First-principles data

[HSE06 on r2SCAN geometries] gallium zinc oxide (amorphous, 1 Ga per 2 Zn), O atom (bonded to 1 Ga and 2 Zn; 1.73 Å from the defect) at interstitial H (charge +1; as a hydroxyl; nearest metals Ga at 2.4 Å, Zn at 2.4 Å, Zn at 2.4 Å, Zn at 2.7 Å and Zn at 2.9 Å) (remark: such values missed their lab check; a learned potential made the glass; includes a lasting rearrangement of the glass): C_Q(¹⁷O) = 3.70 MHz
[RPBE] palladium cluster containing 4 atoms, supported on cobalt(0001), lowest heaped or upright form: shortest Pd-Pd internuclear distance in the cluster = 2.67 Å, shortest interatomic distance to Co in the surface = 2.50 Å, cluster charge by Bader (QTAIM) partitioning = -0.62 e, total Hirshfeld spin moment of the cluster = 1.4 μ_B, cluster adhesion energy referenced to the unrelaxed gas-phase cluster in its supported shape (positive means bound) = 5.57 eV
[r2SCAN+rVV10] CF3COOH adsorbed on Si(100)-(2×1) with one OH and one H per dimer, all OH on the same side of the row, coverage 0.85 per nm², intact (remark: at best metastable, as a reacted form is lower in r2SCAN+rVV10): total Bader charge summed over the adsorbate atoms, net of nuclear charge = -0.06 e, change in vacuum level on adsorption = 0.32 eV
[PW6B95-D3(BJ)//ωB97X-D3(BJ)] an intermediate of the gas-phase ligand exchange CuI + AlH3 → CuH + AlH2I, singlet, with both the old and the new bonds (remark: not checked against measurements): enthalpy change from the free reactants at 298 K = -161.2 kJ mol⁻¹